Relaxed structures from a DFT study of these cases:
- H2O adsorbed on a full inhibitor layer of ethanol (bound by EtOH + OH* → C2H5O* + H2O; 5.7 per nm²) on wurtzite CoO(0001) with 5.7 bridging OH per nm² (a model of cobalt's native oxide)
- the reaction C2H5O* + H2O → EtOH + OH* at a full inhibitor layer of ethanol (bound by EtOH + OH* → C2H5O* + H2O; 5.7 per nm²) on wurtzite CoO(0001) with 5.7 bridging OH per nm² (a model of cobalt's native oxide)

They can include metastable forms and reference structures, such as a clean host or a free molecule. Learned potentials proposed many of the starting structures, and made any amorphous part.

A slab (C16Co48H50O57), relaxed in r2SCAN+rVV10 with the first 40 atoms held:
171
Lattice="12.7368 0 0 -6.3684 11.0304 0 0 0 27.5" pbc="T T F"
H 1.754 0.906 6
H 8.122 0.905 6.001
H 0.161 3.662 6
H 6.529 3.664 6.001
H -1.429 6.42 6.001
H 4.937 6.42 6
H -3.023 9.176 6.001
H 3.343 9.177 6.001
O 1.616 0.841 6.953
O 7.983 0.842 6.953
O 4.662 0.851 7.036
O 11.029 0.853 7.035
O 0.023 3.599 6.952
O 3.07 3.609 7.035
O 6.391 3.6 6.953
O 9.437 3.61 7.036
O -1.568 6.356 6.953
O 1.477 6.366 7.035
O 4.799 6.357 6.953
O 7.845 6.368 7.035
O -3.161 9.113 6.953
O -0.115 9.124 7.035
O 3.206 9.114 6.953
O 6.253 9.125 7.036
Co -0.131 1.685 7.573
Co 6.237 1.686 7.574
Co -1.722 4.443 7.574
Co 4.645 4.444 7.574
Co -3.314 7.199 7.574
Co 3.053 7.201 7.574
Co -4.906 9.958 7.574
Co 1.461 9.959 7.574
Co 3.227 1.888 7.74
Co 9.595 1.89 7.74
Co 1.635 4.645 7.739
Co 8.002 4.647 7.74
Co 0.044 7.403 7.741
Co 6.411 7.405 7.739
Co -1.549 10.16 7.74
Co 4.818 10.162 7.739
O 6.271 1.829 9.527
O -0.074 1.871 9.525
O -1.645 4.559 9.537
O 4.786 4.653 9.499
O 3.08 7.339 9.542
O -3.146 7.394 9.488
O 1.525 10.096 9.542
O -4.846 10.161 9.534
O 3.117 1.8 9.683
O 9.519 1.88 9.674
O 1.579 4.596 9.687
O 7.981 4.595 9.685
O 0.021 7.367 9.709
O 6.37 7.363 9.685
O 4.754 10.049 9.695
O -1.532 10.096 9.694
Co 7.897 0.916 10.117
Co 6.331 3.677 10.139
Co -3.224 9.24 10.117
Co 11.108 0.911 10.242
Co 3.216 3.683 10.214
Co -1.599 6.4 10.192
Co 4.697 6.48 10.172
Co 8.026 6.475 10.215
Co 3.089 9.161 10.234
Co 1.464 0.949 10.272
Co 4.713 0.899 10.338
Co -0.058 3.691 10.267
Co 9.561 3.697 10.433
Co 1.564 6.42 10.444
Co 6.385 9.2 10.356
Co 0.012 9.176 10.481
O 7.946 0.98 12.05
O -3.264 9.233 12.026
O 6.433 3.593 12.091
O 3.449 3.672 12.126
O -1.644 6.303 12.094
O 4.688 6.54 12.113
O 11.023 0.801 12.177
O 1.384 1.029 12.233
O 0.049 3.676 12.199
O 8.074 6.513 12.168
O 3.08 9.165 12.191
O 4.672 0.857 12.318
O 9.493 3.702 12.409
O 1.514 6.299 12.418
O 6.46 9.136 12.367
O 0.029 9.163 12.465
Co 6.322 1.766 12.564
Co 4.953 4.708 12.689
Co -3.072 7.439 12.686
Co 4.766 9.997 12.741
Co 7.911 4.687 12.781
Co 6.386 7.248 12.772
Co -4.719 10.237 12.825
Co -0.245 1.883 12.86
Co 1.749 4.378 12.851
Co 3.078 7.341 12.915
Co 1.595 10.235 12.857
Co 9.506 1.773 13.022
Co 3.052 1.859 12.981
Co -1.525 4.581 13.076
Co -1.746 10.046 13.075
Co -0.163 7.203 13.162
O 6.374 5.515 13.991
O -1.881 8.237 14.078
O 11.135 2.586 14.173
O -3.417 10.951 14.177
O 8.747 0.302 14.438
O 2.342 3.153 14.397
O -0.581 5.69 14.435
H 6.022 0.852 14.582
H 6.986 2.375 14.72
O 3.468 7.513 14.795
O 4.581 9.852 14.754
H 3.767 10.416 14.85
H 4.354 3.285 14.933
H 3.476 4.815 14.947
H 4.25 8.894 14.854
C 6.712 1.432 15.22
C 3.372 3.739 15.177
H 0.973 1.458 15.26
H 1.295 5.48 15.27
H 1.46 7.405 15.294
H 8.88 3.233 15.442
H 0.278 4.067 15.365
C 0.258 5.157 15.441
C 6.304 5.645 15.411
H 2.172 9.003 15.421
H -5.853 10.765 15.386
C 2.638 0.123 15.548
H 7.198 7.602 15.494
C -2.12 8.149 15.471
C 7.948 0.612 15.561
C 10.913 2.505 15.567
H 8.361 6.265 15.595
C 2.383 7.932 15.587
H 10.091 4.487 15.702
H 5.308 6.015 15.679
H -3.156 8.441 15.679
C 1.19 0.512 15.761
H 10.651 1.474 15.841
H -2.005 7.106 15.777
H 3.303 0.901 15.942
H 6.441 4.654 15.866
C 7.367 6.6 15.906
C 9.809 3.466 15.971
H -0.129 8.742 16.023
H -1.284 10.079 15.95
H 6.141 1.702 16.113
H -0.907 2.747 16.119
H -3.524 10.241 16.117
H 1.253 10.717 16.054
C -1.159 9.032 16.238
H 8.545 1.166 16.296
C 3.136 3.602 16.672
H 0.983 0.638 16.828
C -0.162 5.577 16.841
H 3.083 2.557 16.976
H 9.612 3.428 17.046
H 2.199 4.081 16.955
H -0.091 6.657 16.969
H 7.353 6.677 16.996
H -1.189 5.275 17.051
C 2.666 7.696 17.059
H 3.948 4.084 17.224
H 2.805 6.629 17.25
H 3.583 8.218 17.346
H -1.323 8.954 17.316
H 0.482 5.111 17.591
H 1.85 8.059 17.688

A slab (C16Co48H50O57), relaxed in r2SCAN+rVV10 with the first 40 atoms held:
171
Lattice="12.7368 0 0 -6.3684 11.0304 0 0 0 27.5" pbc="T T F"
H 1.754 0.906 6
H 8.122 0.905 6.001
H 0.161 3.662 6
H 6.529 3.664 6.001
H -1.429 6.42 6.001
H 4.937 6.42 6
H -3.023 9.176 6.001
H 3.343 9.177 6.001
O 1.616 0.841 6.953
O 7.983 0.842 6.953
O 4.662 0.851 7.036
O 11.029 0.853 7.035
O 0.023 3.599 6.952
O 3.07 3.609 7.035
O 6.391 3.6 6.953
O 9.437 3.61 7.036
O -1.568 6.356 6.953
O 1.477 6.366 7.035
O 4.799 6.357 6.953
O 7.845 6.368 7.035
O -3.161 9.113 6.953
O -0.115 9.124 7.035
O 3.206 9.114 6.953
O 6.253 9.125 7.036
Co -0.131 1.685 7.573
Co 6.237 1.686 7.574
Co -1.722 4.443 7.574
Co 4.645 4.444 7.574
Co -3.314 7.199 7.574
Co 3.053 7.201 7.574
Co -4.906 9.958 7.574
Co 1.461 9.959 7.574
Co 3.227 1.888 7.74
Co 9.595 1.89 7.74
Co 1.635 4.645 7.739
Co 8.002 4.647 7.74
Co 0.044 7.403 7.741
Co 6.411 7.405 7.739
Co -1.549 10.16 7.74
Co 4.818 10.162 7.739
O 6.32 1.762 9.538
O -0.062 1.909 9.511
O -1.6 4.591 9.531
O 4.804 4.607 9.487
O 3.099 7.33 9.546
O -3.227 7.381 9.5
O -4.899 10.169 9.528
O 1.533 10.098 9.559
O 3.141 1.784 9.685
O 9.503 1.892 9.687
O 1.597 4.602 9.707
O 7.982 4.647 9.688
O 0.054 7.346 9.701
O 6.361 7.383 9.681
O 4.719 10.024 9.681
O -1.579 10.091 9.681
Co 6.363 3.634 10.084
Co 4.722 6.447 10.149
Co -1.622 6.456 10.121
Co -3.277 9.24 10.09
Co 7.925 0.883 10.236
Co 11.125 0.895 10.152
Co 1.465 0.956 10.249
Co 3.234 3.666 10.222
Co -0.034 3.703 10.288
Co 7.961 6.506 10.345
Co 3.08 9.14 10.279
Co 4.733 0.887 10.364
Co 9.574 3.744 10.362
Co -0.019 9.174 10.412
Co 6.344 9.2 10.4
Co 1.6 6.424 10.478
O 6.528 3.473 12.006
O -1.701 6.477 12.024
O -3.35 9.26 11.995
O 11.111 0.757 12.066
O 3.447 3.627 12.138
O 4.743 6.332 12.051
O 8.088 0.914 12.219
O 1.358 1.093 12.198
O 3.022 9.083 12.245
O 4.705 0.854 12.348
O 0.04 3.711 12.257
O 7.906 6.538 12.311
O 9.597 3.812 12.359
O 6.374 9.134 12.386
O -0.108 9.16 12.372
O 1.588 6.349 12.479
Co 6.4 1.692 12.602
Co 9.68 1.897 12.743
Co 5.034 4.563 12.683
Co -3.207 7.48 12.699
Co -4.813 10.272 12.736
Co 7.916 4.65 12.767
Co 4.675 9.976 12.818
Co -0.249 1.913 12.891
Co 1.789 4.404 12.863
Co -1.483 4.781 12.899
Co 3.246 7.274 12.948
Co 1.471 10.107 12.923
Co 3.05 1.839 12.983
Co -0.179 7.294 13.089
Co 6.211 7.27 13.087
Co -1.841 10.051 13.082
O 6.436 5.098 14.063
O -2.012 8.282 14.084
O -3.527 10.975 14.144
O 10.997 2.065 14.258
O -0.606 5.81 14.344
O 4.66 7.492 14.335
O 2.274 3.116 14.405
H 7.027 1.877 14.546
H 10.754 0.505 14.655
O 4.241 10.554 14.685
H 5.768 0.595 14.785
O 1.762 10.303 14.825
H 3.221 10.408 14.815
H 4.286 3.165 14.956
H 3.472 4.719 14.99
C 3.321 3.645 15.206
H 0.396 4.241 15.241
H 1.286 5.752 15.154
H -6.083 10.638 15.154
C 6.59 1.145 15.257
H -1.751 3.859 15.298
C 0.286 5.326 15.333
C 2.377 0.066 15.484
C 10.82 2.789 15.472
C 6.562 4.972 15.464
H 8.671 5.425 15.5
C -2.184 8.167 15.483
H -5.083 9.217 15.48
H 2.14 1.116 15.676
H 6.695 3.915 15.733
H 7.626 6.833 15.721
C 4.634 7.843 15.713
C -5.236 10.269 15.741
C 7.666 0.195 15.767
H 9.772 2.682 15.789
H -2.115 7.11 15.753
H 2.509 8.195 15.774
H -3.184 8.516 15.765
H 4.924 8.887 15.839
H 5.635 5.308 15.941
H -0.132 8.697 15.888
C 7.744 5.774 15.968
H -1.269 10.037 16.017
H 8.508 0.8 16.147
H 6.158 1.736 16.068
H 0.049 2.318 16.209
H 5.373 7.232 16.245
C -1.137 8.972 16.219
H -3.195 10.802 16.179
H 2.993 6.555 16.277
C 3.263 7.613 16.313
C -0.99 2.26 16.547
H 0.891 10.692 16.638
C 3.073 3.483 16.696
C -0.152 5.679 16.745
H 11.518 1.216 16.771
H -5.527 10.318 16.795
H -1.175 5.344 16.929
H -0.104 6.752 16.92
H 3.067 2.432 16.988
H 2.113 3.919 16.972
H 7.854 5.684 17.053
H 3.857 3.992 17.265
H -1.209 8.823 17.3
H 3.245 7.932 17.36
H -1.087 2.841 17.467
H 0.499 5.192 17.476

A slab (C16Co48H48O56), relaxed in r2SCAN+rVV10 with the first 40 atoms held:
168
Lattice="12.7368 0 0 -6.3684 11.0304 0 0 0 27.5" pbc="T T F"
H 1.754 0.906 6
H 8.122 0.905 6.001
H 0.161 3.662 6
H 6.529 3.664 6.001
H -1.429 6.42 6.001
H 4.937 6.42 6
H -3.023 9.176 6.001
H 3.343 9.177 6.001
O 1.616 0.841 6.953
O 7.983 0.842 6.953
O 4.662 0.851 7.036
O 11.029 0.853 7.035
O 0.023 3.599 6.952
O 3.07 3.609 7.035
O 6.391 3.6 6.953
O 9.437 3.61 7.036
O -1.568 6.356 6.953
O 1.477 6.366 7.035
O 4.799 6.357 6.953
O 7.845 6.368 7.035
O -3.161 9.113 6.953
O -0.115 9.124 7.035
O 3.206 9.114 6.953
O 6.253 9.125 7.036
Co -0.131 1.685 7.573
Co 6.237 1.686 7.574
Co -1.722 4.443 7.574
Co 4.645 4.444 7.574
Co -3.314 7.199 7.574
Co 3.053 7.201 7.574
Co -4.906 9.958 7.574
Co 1.461 9.959 7.574
Co 3.227 1.888 7.74
Co 9.595 1.89 7.74
Co 1.635 4.645 7.739
Co 8.002 4.647 7.74
Co 0.044 7.403 7.741
Co 6.411 7.405 7.739
Co -1.549 10.16 7.74
Co 4.818 10.162 7.739
O 6.292 1.808 9.518
O -0.085 1.89 9.521
O -1.629 4.57 9.535
O 4.796 4.614 9.498
O 3.106 7.311 9.532
O -3.187 7.363 9.5
O 1.509 10.124 9.543
O -4.865 10.157 9.527
O 3.131 1.797 9.684
O 9.527 1.87 9.691
O 1.599 4.604 9.699
O 7.98 4.627 9.694
O 0.034 7.359 9.721
O 6.359 7.395 9.685
O -1.551 10.077 9.691
O 4.746 10.076 9.674
Co 6.354 3.659 10.131
Co -3.25 9.218 10.094
Co 3.1 9.161 10.14
Co 7.907 0.928 10.183
Co 1.457 0.951 10.233
Co 3.226 3.674 10.244
Co -1.612 6.412 10.185
Co 4.731 6.447 10.161
Co 4.719 0.882 10.313
Co 11.123 0.908 10.29
Co -0.045 3.701 10.27
Co 7.976 6.5 10.301
Co 9.566 3.706 10.409
Co 6.348 9.226 10.397
Co 1.588 6.424 10.461
Co 0.004 9.178 10.465
O -3.29 9.2 12.002
O 6.469 3.504 12.083
O -1.686 6.336 12.093
O 4.751 6.37 12.084
O 3.054 9.097 12.068
O 11.101 0.762 12.214
O 7.966 1.019 12.157
O 1.383 1.051 12.185
O 3.443 3.63 12.162
O 0.082 3.724 12.208
O 4.637 0.803 12.334
O 7.926 6.561 12.259
O 9.498 3.721 12.377
O 6.35 9.214 12.365
Co 6.25 1.675 12.456
O 1.585 6.35 12.468
O 0.006 9.178 12.459
Co 4.992 4.598 12.737
Co 7.892 4.683 12.743
Co -3.156 7.418 12.712
Co -4.778 10.227 12.691
Co 3.216 7.325 12.792
Co 1.624 10.186 12.751
Co -0.211 1.926 12.87
Co 1.79 4.406 12.871
Co 3.019 1.808 12.998
Co 9.588 1.8 13.035
Co 6.255 7.341 13.022
Co 4.596 10.001 13.001
Co -1.524 4.616 13.051
Co -0.176 7.234 13.109
Co -1.802 10.007 13.084
O 6.382 5.372 14.065
O -1.942 8.237 14.09
O 4.601 8.152 14.113
O 2.98 10.944 14.145
O 11.13 2.657 14.169
O -3.521 10.888 14.156
O 2.22 3.026 14.376
O -0.568 5.756 14.411
H 4.891 3.094 14.891
H 6.872 0.574 15.015
H 1.398 5.626 14.998
H 6.692 10.25 15.056
H 7.972 1.917 15.341
H 0.425 4.198 15.312
C 0.399 5.291 15.326
H 8.8 5.359 15.298
C 6.651 5.144 15.438
H -4.913 8.933 15.365
H 4.227 1.592 15.545
C -1.974 8.205 15.503
C 4.577 8.19 15.532
C -4.028 10.905 15.479
C 2.524 10.988 15.485
C 7.709 0.896 15.644
C 10.995 2.756 15.579
C 2.862 3.276 15.606
H 6.704 4.064 15.629
H 1.998 0.885 15.724
C 4.255 2.675 15.68
H 7.945 6.861 15.661
H 2.48 7.726 15.696
H 0.076 8.852 15.687
C -5.189 9.947 15.668
H 2.936 4.359 15.779
H 3.549 6.322 15.783
H -1.813 7.176 15.832
H 2.232 9.982 15.815
H -1.108 10.161 15.787
H 9.972 2.484 15.872
H -1.604 3.8 15.884
C 7.959 5.786 15.857
H 5.531 7.814 15.928
H -2.96 8.519 15.862
H 4.487 9.23 15.872
H 11.811 0.819 16.043
H 0.264 2.124 15.984
H 5.822 5.534 16.047
H 9.707 0.283 16.146
C 3.438 7.366 16.086
C -0.912 9.123 16.074
H -3.229 10.658 16.192
C -0.751 1.867 16.297
H 2.257 2.88 16.44
H 4.725 2.896 16.643
H 7.363 0.926 16.681
H -5.514 9.922 16.713
C 0.186 5.769 16.752
H 0.268 6.854 16.831
H 8.148 5.633 16.923
H -0.798 5.473 17.125
H 3.402 7.408 17.178
H -0.883 9.072 17.166
H -0.826 1.979 17.382
H 0.944 5.324 17.403

A slab (C14Co48H44O56), relaxed in r2SCAN+rVV10 with the first 40 atoms held:
162
Lattice="12.7368 0 0 -6.3684 11.0304 0 0 0 27.5" pbc="T T F"
H 1.754 0.906 6
H 8.122 0.905 6.001
H 0.161 3.662 6
H 6.529 3.664 6.001
H -1.429 6.42 6.001
H 4.937 6.42 6
H -3.023 9.176 6.001
H 3.343 9.177 6.001
O 1.616 0.841 6.953
O 7.983 0.842 6.953
O 4.662 0.851 7.036
O 11.029 0.853 7.035
O 0.023 3.599 6.952
O 3.07 3.609 7.035
O 6.391 3.6 6.953
O 9.437 3.61 7.036
O -1.568 6.356 6.953
O 1.477 6.366 7.035
O 4.799 6.357 6.953
O 7.845 6.368 7.035
O -3.161 9.113 6.953
O -0.115 9.124 7.035
O 3.206 9.114 6.953
O 6.253 9.125 7.036
Co -0.131 1.685 7.573
Co 6.237 1.686 7.574
Co -1.722 4.443 7.574
Co 4.645 4.444 7.574
Co -3.314 7.199 7.574
Co 3.053 7.201 7.574
Co -4.906 9.958 7.574
Co 1.461 9.959 7.574
Co 3.227 1.888 7.74
Co 9.595 1.89 7.74
Co 1.635 4.645 7.739
Co 8.002 4.647 7.74
Co 0.044 7.403 7.741
Co 6.411 7.405 7.739
Co -1.549 10.16 7.74
Co 4.818 10.162 7.739
O 6.295 1.798 9.511
O -0.074 1.894 9.524
O -1.629 4.563 9.538
O 4.803 4.607 9.49
O -3.219 7.338 9.516
O 3.109 7.305 9.534
O 1.506 10.115 9.544
O -4.835 10.181 9.519
O 3.147 1.796 9.68
O 9.517 1.877 9.689
O 1.6 4.605 9.697
O 7.983 4.64 9.698
O 0.027 7.349 9.722
O 6.373 7.394 9.697
O -1.558 10.062 9.692
O 4.725 10.088 9.665
Co 6.365 3.654 10.117
Co 4.734 6.432 10.143
Co -3.251 9.196 10.105
Co 3.093 9.154 10.142
Co 7.904 0.922 10.186
Co 1.475 0.972 10.243
Co 3.229 3.674 10.235
Co -1.623 6.405 10.187
Co 4.728 0.872 10.312
Co 11.119 0.924 10.273
Co -0.041 3.706 10.28
Co 6.356 9.259 10.326
Co 9.559 3.711 10.423
Co 7.966 6.481 10.376
Co 1.586 6.419 10.463
Co 0 9.169 10.468
O 6.475 3.448 12.037
O -3.304 9.154 12.014
O 3.447 3.628 12.14
O -1.7 6.329 12.097
O 4.764 6.316 12.078
O 3.083 9.079 12.071
O 11.103 0.785 12.195
O 7.985 0.991 12.16
O 1.425 1.083 12.198
O 0.104 3.739 12.219
O 4.642 0.773 12.329
O 6.355 9.313 12.292
Co 6.261 1.636 12.447
O 9.49 3.728 12.387
O 7.87 6.512 12.375
O 1.601 6.35 12.469
O 0.015 9.159 12.463
Co 1.64 10.162 12.747
Co -4.744 10.26 12.678
Co -0.197 1.932 12.842
Co 5.012 4.536 12.784
Co 3.239 7.304 12.778
Co -3.176 7.379 12.753
Co 6.201 7.448 12.778
Co 1.818 4.405 12.896
Co 7.856 4.607 12.881
Co 3.069 1.817 13.042
Co 9.59 1.805 13.034
Co 4.599 10.033 12.994
Co -1.528 4.608 13.055
Co -0.174 7.216 13.108
Co -1.803 9.977 13.089
O 4.691 8.128 14.07
O -1.94 8.207 14.103
O 3.019 10.923 14.137
O 11.146 2.657 14.152
O 6.379 4.81 14.208
O -3.481 10.877 14.156
O 2.378 3.079 14.401
O -0.552 5.732 14.406
H 6.353 5.536 14.839
H 6.907 0.449 15.024
H 1.412 5.556 14.993
H 6.776 10.082 15.05
H 4.962 3.251 15.329
H 0.41 4.142 15.281
C 0.405 5.236 15.313
H -4.77 8.803 15.298
H 7.967 1.789 15.461
H 3.916 6.046 15.548
C 4.734 8.032 15.486
C -1.931 8.141 15.518
C -3.971 10.811 15.484
C 2.563 10.874 15.478
H 4.296 1.632 15.613
C 11.019 2.652 15.566
C -5.086 9.793 15.642
C 7.728 0.744 15.686
C 2.831 3.216 15.729
H 2.71 7.331 15.727
H 0.128 8.77 15.668
H 2.296 9.839 15.741
H 11.809 0.673 15.84
H 2.014 0.764 15.776
H 9.992 2.381 15.844
H -1.762 7.105 15.814
H 5.744 7.741 15.806
H -1.044 10.085 15.815
H 0.277 1.962 15.913
C 4.24 2.68 15.919
H -1.555 3.666 15.95
H -2.903 8.447 15.915
H 4.541 9.018 15.929
H 2.808 4.274 16.019
C 3.726 7.026 15.997
C -0.85 9.041 16.08
H 9.738 0.145 16.159
C -0.741 1.688 16.198
H -3.152 10.575 16.175
H 2.15 2.701 16.425
H 7.367 0.691 16.716
C 0.198 5.695 16.747
H -5.401 9.714 16.687
H 0.316 6.774 16.846
H 4.537 2.743 16.971
H -0.798 5.425 17.107
H 3.776 6.922 17.084
H -0.798 8.973 17.17
H -0.814 1.693 17.289
H 0.934 5.213 17.396

A slab (C14Co48H44O56), relaxed in r2SCAN+rVV10 with the first 40 atoms held:
162
Lattice="12.7368 0 0 -6.3684 11.0304 0 0 0 27.5" pbc="T T F"
H 1.754 0.906 6
H 8.122 0.905 6.001
H 0.161 3.662 6
H 6.529 3.664 6.001
H -1.429 6.42 6.001
H 4.937 6.42 6
H -3.023 9.176 6.001
H 3.343 9.178 6.001
O 1.616 0.842 6.953
O 7.983 0.842 6.953
O 4.662 0.851 7.036
O 11.029 0.853 7.035
O 0.023 3.598 6.952
O 3.07 3.609 7.035
O 6.391 3.6 6.953
O 9.437 3.61 7.036
O -1.568 6.356 6.953
O 1.477 6.366 7.036
O 4.799 6.357 6.953
O 7.845 6.368 7.035
O -3.161 9.113 6.953
O -0.115 9.124 7.035
O 3.206 9.114 6.953
O 6.253 9.126 7.036
Co -0.131 1.685 7.573
Co 6.238 1.686 7.574
Co -1.722 4.443 7.574
Co 4.645 4.444 7.574
Co -3.314 7.199 7.574
Co 3.053 7.201 7.574
Co -4.906 9.958 7.574
Co 1.46 9.959 7.574
Co 3.228 1.888 7.74
Co 9.595 1.89 7.74
Co 1.635 4.645 7.739
Co 8.002 4.647 7.74
Co 0.044 7.403 7.741
Co 6.411 7.405 7.739
Co -1.55 10.16 7.74
Co 4.818 10.162 7.739
O 6.293 1.811 9.519
O -0.079 1.888 9.523
O -1.631 4.564 9.538
O 4.801 4.61 9.496
O 3.097 7.315 9.528
O -3.191 7.356 9.502
O 1.506 10.126 9.543
O -4.86 10.156 9.529
O 3.135 1.791 9.682
O 9.526 1.871 9.692
O 1.596 4.605 9.697
O 7.982 4.625 9.696
O 0.029 7.357 9.721
O 6.368 7.394 9.685
O -1.554 10.075 9.692
O 4.747 10.074 9.671
Co 6.359 3.658 10.14
Co 4.729 6.452 10.134
Co -3.249 9.21 10.099
Co 3.098 9.165 10.136
Co 1.463 0.949 10.237
Co 7.906 0.929 10.187
Co 3.223 3.671 10.23
Co -1.615 6.407 10.187
Co 4.724 0.88 10.314
Co 11.124 0.908 10.281
Co -0.044 3.699 10.274
Co 7.977 6.492 10.315
Co 9.563 3.705 10.42
Co 6.351 9.226 10.394
Co 1.584 6.423 10.46
Co 0.001 9.176 10.466
O -3.286 9.176 12.007
O 6.468 3.522 12.097
O 3.429 3.615 12.144
O -1.69 6.325 12.096
O 4.727 6.384 12.054
O 3.059 9.106 12.063
O 11.098 0.761 12.204
O 1.401 1.044 12.193
O 7.957 1.025 12.162
O 0.09 3.72 12.212
O 4.647 0.794 12.333
O 7.921 6.544 12.276
O 9.487 3.721 12.391
O 6.352 9.221 12.362
Co 6.242 1.695 12.462
O 1.582 6.345 12.464
O 0.01 9.171 12.46
Co 4.963 4.609 12.696
Co -3.159 7.398 12.732
Co -4.766 10.218 12.69
Co 1.625 10.19 12.743
Co -0.206 1.913 12.848
Co 7.888 4.679 12.811
Co 3.204 7.333 12.785
Co 1.796 4.402 12.884
Co 3.036 1.799 13.016
Co 9.586 1.8 13.036
Co 6.235 7.346 12.997
Co 4.597 10.009 13.008
Co -1.524 4.606 13.055
Co -0.176 7.223 13.107
Co -1.797 9.993 13.086
O 6.321 5.412 14.043
O -1.935 8.219 14.097
O 4.588 8.163 14.103
O 2.991 10.946 14.14
O 11.145 2.654 14.156
O -3.49 10.873 14.15
O 2.293 3.039 14.391
O -0.555 5.737 14.408
H 6.884 0.519 15.016
H 4.932 3.306 15.031
H 6.263 5.3 14.995
H 1.408 5.586 14.999
H 6.771 10.115 15.075
H 0.424 4.16 15.289
C 0.405 5.254 15.318
H 7.964 1.853 15.429
H -4.786 8.834 15.363
H 4.373 1.699 15.515
C 4.629 8.108 15.52
C -1.931 8.16 15.511
C -3.971 10.844 15.482
C 2.534 10.928 15.48
C 11.021 2.68 15.569
H 3.728 6.167 15.648
C 7.709 0.816 15.673
C 4.303 2.766 15.748
C 2.862 3.244 15.662
H 0.13 8.781 15.659
C -5.092 9.838 15.675
H 2.021 0.806 15.751
H -1.768 7.124 15.813
H 2.576 7.502 15.768
H 5.624 7.773 15.849
H 2.252 9.903 15.762
H -1.037 10.102 15.801
H 11.833 0.717 15.905
H 0.289 2.021 15.924
H 9.999 2.399 15.857
H -1.568 3.705 15.928
H 2.823 4.309 15.922
H -2.903 8.473 15.903
H 4.487 9.115 15.935
C 3.575 7.168 16.061
C -0.847 9.058 16.07
H 9.712 0.202 16.156
C -0.724 1.747 16.225
H -3.149 10.618 16.174
H 2.271 2.726 16.437
H 7.348 0.785 16.705
H -5.406 9.796 16.723
H 4.71 2.927 16.752
C 0.193 5.711 16.753
H 0.294 6.792 16.852
H -0.798 5.424 17.115
H 3.611 7.104 17.152
H -0.796 8.993 17.161
H -0.792 1.787 17.317
H 0.939 5.24 17.399
